DFT (r2SCAN) run on Al3N4Y (space group Cm, no. 8) finished: formation energy per atom = -1.44 eV atom⁻¹
DFT (r2SCAN) run on CuMg2AlSe4 (space group I-4) finished: formation energy per atom = -1.10 eV atom⁻¹
r2SCANh run on As4SiSnZn2 (space group I-4, no. 82) finished: formation energy per atom = -0.28 eV atom⁻¹
r2SCAN+rVV10 run on Cd3SeTe2 (space group Cc, no. 9) finished: formation energy per atom = -0.58 eV atom⁻¹
B3LYP run on AlGaP2 (space group P-4m2, no. 115) finished: formation energy per atom = -0.75 eV atom⁻¹
r2SCAN+rVV10 run on CdSe3Zn2 (space group Cc, no. 9) finished: formation energy per atom = -0.79 eV atom⁻¹
DFT (r2SCAN) run on GePdSc2 (space group P21/m, no. 11) finished: formation energy per atom = -0.92 eV atom⁻¹
r2SCAN+rVV10 run on Bi8Se7 (space group P-3m1, no. 164) finished: formation energy per atom = -0.34 eV atom⁻¹
DFT (r2SCAN) run on CuLa4 (space group C2/m, no. 12) finished: formation energy per atom = -0.04 eV atom⁻¹
HSE06+D3 run on P4Se3 (space group Pnma, no. 62) finished: formation energy per atom = -0.01 eV atom⁻¹
r2SCAN+U+rVV10 run on MnMoO6Te (space group P21212, no. 18) finished: formation energy per atom = -1.74 eV atom⁻¹
DFT (r2SCAN) run on Sr2Bi2Te5 (space group P-3m1) finished: formation energy per atom = -1.02 eV atom⁻¹
DFT (r2SCAN) run on O4Rh2Zn spinel finished: formation energy per atom = -1.15 eV atom⁻¹
DFT (r2SCAN) run on Ba3O4Sr (space group Pm-3m, no. 221) finished: formation energy per atom = -2.78 eV atom⁻¹
DFT (r2SCAN) run on BLaS3 (space group Pna21, no. 33) finished: formation energy per atom = -1.56 eV atom⁻¹
DFT (PBEsol) run on CdMg2O3 (space group P-3m1, no. 164) finished: formation energy per atom = -2.16 eV atom⁻¹
rev-vdW-DF2 run on I2La2P (space group P-3m1, no. 164) finished: formation energy per atom = -1.63 eV atom⁻¹
DFT (r2SCAN) run on SrFeO4 (space group I41/a) finished: formation energy per atom = -1.84 eV atom⁻¹
r2SCAN+rVV10 run on CdHgTe2 (space group P-4m2, no. 115) finished: formation energy per atom = -0.33 eV atom⁻¹
DFT (r2SCAN) run on Ag3PSe4 (space group Pmn21, no. 31) finished: formation energy per atom = -0.16 eV atom⁻¹
r2SCAN+rVV10 run on La3SiSn (space group Cmmm, no. 65) finished: formation energy per atom = -0.77 eV atom⁻¹
r2SCAN+rVV10 run on Ge2P4Sr3 (space group P21/c, no. 14) finished: formation energy per atom = -0.96 eV atom⁻¹
r2SCAN+U run on BrFeO (space group Pmmn, no. 59) finished: formation energy per atom = -1.23 eV atom⁻¹
DFT (r2SCAN) run on CuDyGa3 (space group I-4m2, no. 119) finished: formation energy per atom = -0.53 eV atom⁻¹
r2SCANh run on BiGa2S4 (space group P4/nnc, no. 126) finished: formation energy per atom = -0.73 eV atom⁻¹
r2SCAN+D4 run on AlSiSe (space group R-3m) finished: formation energy per atom = -0.57 eV atom⁻¹
DFT (r2SCAN) run on GaGeHf4 (space group I422, no. 97) finished: formation energy per atom = -0.61 eV atom⁻¹
hybrid DFT (HSE06) run on Na3AgS2 (space group R-3c) finished: formation energy per atom = -0.93 eV atom⁻¹
DFT (r2SCAN) run on CoGe8Sc4 (space group Pmm2, no. 25) finished: formation energy per atom = -0.54 eV atom⁻¹
r2SCAN+rVV10 run on ZnIn2SnP4 (space group I-42m) finished: formation energy per atom = -0.30 eV atom⁻¹
r2SCAN+rVV10 run on spinel N4Sn3 (space group Fd-3m, no. 227) finished: formation energy per atom = -0.02 eV atom⁻¹
r2SCAN+rVV10 run on C3Dy2N6 (space group C2/m, no. 12) finished: formation energy per atom = -0.99 eV atom⁻¹